According to PET-OMAD-S (machine-learned potential), trigonal WMo2N3 (space group P-3m1) (+2% isotropic strain within the (0001) plane) has a V/N of 10.1 Å^3/atom.